First-principles data

## silicon (I4₁/amd, no. 141), neutral F interstitial defect, -0.8% biaxial (001) strain, 32-atom supercell, elemental reference states
DFT (PBEsol) results
formation energy: -1.52 eV

## TaNbCN (R3m, no. 160), neutral N vacancy defect, 28 atoms per supercell, pure elements as reference
MACE-MPA-0 (machine-learned potential) results
formation energy: 1.50 eV

## ZrGe2Si3N8 (Pm), neutral N vacancy (site 8 of 8), 42-atom cell, from the pure elements
DFT (PBEsol) results
formation energy: 2.88 eV

## NbMoPd₂Si₂ (Pmn2₁, no. 31), neutral Pd vacancy defect (site 1 of 2), 24 atoms per supercell, pure elements as reference
DFT (PBE) results
formation energy: 1.56 eV

## TaSiC₂ (P3m1, no. 156), neutral C vacancy defect (site 6 of 6), 36 atoms per supercell, pure elements as reference
MACE-MPA-0 (machine-learned potential) results
formation energy: 1.29 eV

## Hf₂ZrTiO₈ (I4̄2m, no. 121), neutral O vacancy defect (4-fold site), 24 atoms per supercell, pure elements as reference
MACE-MPA-0+D3(BJ) (machine-learned potential) results
formation energy: 5.37 eV

## HfZr₂N₃ (P2/m, no. 10), neutral Hf vacancy defect, 24 atoms per supercell, pure elements as reference
PET-OMat-S (machine-learned potential) results
formation energy: 2.57 eV

## TaNbO₅ (Pmm2, no. 25), neutral antisite Nb on the Ta sublattice, 28 atoms per supercell, pure elements as reference
MACE-MPA-0 (machine-learned potential) results
formation energy: 1.05 eV

## Ga2Al3Sb5 (R3m), neutral Sb vacancy (site 1 of 5), 30-atom cell, from the pure elements
SevenNet-0 (machine-learned potential) results
formation energy: 1.72 eV

## stishovite (silica), neutral O self-interstitial, in the oxygen-rich limit, using a cell of 24 atoms
DFT (PBE) results
formation energy: 5.54 eV

## LiRh2Si2 (P4/mbm), neutral Si vacancy, 30-atom cell, from the pure elements
DFT (PBE) results
formation energy: 1.04 eV

## PtSn₄ (C2/c, no. 15), neutral Sn vacancy defect, in the tin-rich limit, using a cell of 30 atoms
DFT (PBE) results
remark: doubtful: it includes the strain energy of another functional's geometry
formation energy: 0.73 eV